Calculated properties

r2SCAN predicts that a substitutional nitrogen impurity at the oxygen site (site 6 of 6) in SrO6Br2 (Cc, monoclinic) (1 out of 24) has a total spin moment ms of the cell of 0.999 μ_B and a maximum atom-resolved spin moment of 0.602 μ_B.
r2SCAN predicts that a substitutional niobium impurity at the copper site (site 1 of 2) in kesterite Cu2ZnSnSe4 (I-4, tetragonal) (1 out of 10) (remark: doubtful: the moment doesn't fit the electron count, so bands are partly filled on this k-mesh) has a total spin moment ms of the cell of 0.951 μ_B and a maximum atom-resolved spin moment of 0.826 μ_B.
r2SCAN predicts that a substitutional boron impurity at the germanium site (site 2 of 2) in alpha-Ge3N4 (1 out of 12) has a total spin moment ms of the cell of 1 μ_B and a maximum atom-resolved spin moment of 0.279 μ_B.
LDA gives a neutral missing aluminum atom (site 4 of 5) in Al5PAs2Sb2 (R3m, rhombohedral) (supercell size: 70 atoms) (remark: doubtful) a total spin moment ms of the cell of 1 μ_B.